Sr2Pd2In [C2/c] by r2SCAN -> average distance from Sr to its 15 nearest neighbors 3.554 Å